Calculated properties

1. low quartz (silica), N_O, charge +1, C1 symmetry, atom: the defect's N, with 2 Si as neighbours: r2SCAN on-site force constant along the stiffest axis (all other atoms fixed) 34.5 eV/Å², on-site IFC (intermediate axis, other atoms fixed) 6.56 eV/Å², smallest eigenvalue of the on-site force-constant matrix with all other atoms held fixed 4.92 eV/Å²
2. wurtzite GaN co-doped with Ca (12.5% of cation sites) and Zr (12.5% of cation sites), stress-free, one quasi-random Ga36Ca6Zr6N48 cell: r2SCAN+rVV10 (remark: not checked against measurements) vL along c at constant D 6.90 km/s
3. asymmetric 48.2° grain boundary (5 -7 1)/(-1 -1 1) (Σ15) in fcc Ir: r2SCAN excess volume per unit area 0.34 Å, minimum Ir-Ir distance 2.52 Å
4. interstitial O in amorphous In-Ga-Zn oxide (In:Ga:Zn = 3:2:1), at a site where it rests at charge 0 as a peroxide ion, with O bonded to In at 2.12 Å, In at 2.18 Å, and O bonded to In at 2.19 Å, In at 2.25 Å, Fermi level at the conduction band minimum, against ½O2: HSE06 (relaxed in HSE06) (remark: a learned potential made the glass; not checked against measurements, and a related check on crystals missed; one site in one model) E^f (q = 0) 0.65 eV, E^f (q = -2) -0.62 eV
5. bare RuAl(110), O atom (bonded to C; one of 2 alike) of intact adsorbed W(CO)6, coverage 1.00 per nm²: r2SCAN on r2SCAN+rVV10 geometries (remark: at best metastable, as a reacted form is lower) net Bader charge of the oxygen atom in the ground state -1.11 e
6. monoclinic InGaZnO4 (IGZO) in P2/m, N_i, with its cations ordered, net spin 1 μB at charge +2 and 2 μB at charge +1, in a metastable form at charge +2: HSE06 (remark: one charge is never the lowest (negative U)) transition level ε(2+/+) measured from the VBM 0.73 eV, transition level ε(2+/+) measured down from the CBM 2.29 eV
7. zb-AlN:Y with Y on 16.7% of cation sites, stress-free, one quasi-random Al40Y8N48 cell: r2SCAN+rVV10 mean Bader charge on Al atoms 2.48 e, mean Bader charge on Y atoms 1.95 e, mean Bader charge on N atoms -2.39 e
8. P_S substitutional impurity in unsupported Janus monolayer MoSSe with 2H structure: r2SCAN+rVV10 (remark: such values missed their lab check) transition level ε(+/0) measured from the VBM -0.27 eV, transition level ε(+/0) measured down from the CBM 1.94 eV, ε(+1/0) vs. vacuum -6.15 eV, transition level ε(0/-) measured from the VBM 0.71 eV, transition level ε(0/-) measured down from the CBM 0.96 eV, ε(0/-1) vs. vacuum -5.17 eV
9. cubic Fe (iron) in Im-3m, in tension along [100], other stresses relaxed: r2SCAN (remark: functionals differ widely for this metal) Cauchy stress at 15% tensile strain 8.95 GPa, Cauchy stress at 16.2% tensile strain 8.83 GPa, Cauchy stress at 17.5% tensile strain 8.55 GPa
10. gaseous SeI3, name: selenium triiodide: ωB97M-V without VV10//ωB97X-D3(BJ) electric dipole moment 1.10 D
11. orthorhombic LaNi2In in Pmma, r2SCAN structure, axes b < a < c: r2SCAN+SOC + Boltzmann transport with a constant mean free path (remark: the same calculation in r2SCAN missed its lab check) ordinary low-field Hall coefficient RH for B ∥ a at 295 K (negative for electrons) 1.99 ×10⁻¹⁰ m³/C, weak-field ordinary Hall coefficient at 295 K with the magnetic field along the b axis -2.91 ×10⁻¹⁰ m³/C, low-field ordinary RH (295 K, H ∥ c) -0.359 ×10⁻¹⁰ m³/C, orientation-averaged normal Hall coefficient at 295 K (low field, negative for n-type conduction) -0.426 ×10⁻¹⁰ m³/C
12. the reaction MoO(Cp)* → MoO* + (Cp)* on Mo(321): rev-vdW-DF2 length of the breaking Mo-C bond in the transition state 2.56 Å, modulus of the imaginary harmonic frequency of the transition structure on a rigid slab 37 cm^-1, q_Bader(ads) at the TS -1.57 e, E_ZPE(TS) − E_ZPE(IS) 0.00 eV